With PBEsol, we obtain for hexagonal TiHfN2 (P-6m2, No. 187) (under biaxial strain of -2% in the (11-20) plane) a perpendicular strain ε⊥ along the (11-20) normal of 1.130 %.

Calculations on rhombohedral indium oxide (under biaxial strain of +2% in the (11-20) plane) with PBEsol yield a perpendicular strain ε⊥ along the (11-20) normal of -1.891 %.

With PBEsol, we obtain for CaCu5-type lanthanum pentanickel (under biaxial strain of +3% in the (11-20) plane) a perpendicular strain ε⊥ along the (11-20) normal of -2.740 %.

With rev-vdW-DF2, we obtain for trigonal Ge2Ti2Te5 (P-3m1, No. 164) (under biaxial strain of +1.5% in the (11-20) plane) a perpendicular strain ε⊥ along the (11-20) normal of -0.816 %.

Calculations on trigonal Ta2SrBa3O9 (P-3m1, No. 164) (under biaxial strain of -1.6% in the (11-20) plane) with PBEsol yield a perpendicular strain ε⊥ along the (11-20) normal of 1.213 %.

Calculations on Ti2InC (P63/mmc) (+0.75% biaxial strain in the (11-20) plane) with PBEsol yield a perpendicular strain ε⊥ along the (11-20) normal of -0.316 %.

With PBE, we obtain for wurtzite aluminum nitride (P6_3mc, No. 186) (under biaxial strain of -1.5% in the (11-20) plane) a perpendicular strain ε⊥ along the (11-20) normal of 0.990 %.

With PBE, we obtain for trigonal Zn2CdMgO4 (P3m1, No. 156) (under biaxial strain of +1.5% in the (11-20) plane) a perpendicular strain ε⊥ along the (11-20) normal of -1.491 %.